CoSi2 (space group Fm-3m), cleavage through a sheet of interstitial O in the (111) plane, fluorite-type structure, 2.05 O per nm² or 1 per 4 primitive cells of the plane, neutral cell, cut between atomic planes 1.53 Å apart, with Si outermost on both sides by PBEsol on rescaled r2SCAN geometries (remark: not checked against measurements) → change in rigid work of separation per O atom relative to the pure crystal 0.06 eV, rigid-block cohesive strength estimated at the separation of maximum traction in r2SCAN 29.3 GPa, relative change in cohesive strength vs. the pure crystal (estimated at the r2SCAN peak-stress separation) 0.6 %